Simulation summary

compound	system	theory	remark	segregation energy from an interstitial site in bulk IrAl (negative if bound) [eV]
O in an interstitial site of the Σ3 (112)[1-10] symmetrical tilt boundary in CsCl-structured IrAl	preferred interstitial site, areal solute density 1/0.88 nm⁻²	r2SCAN meta-GGA	not checked against measurements	-1.87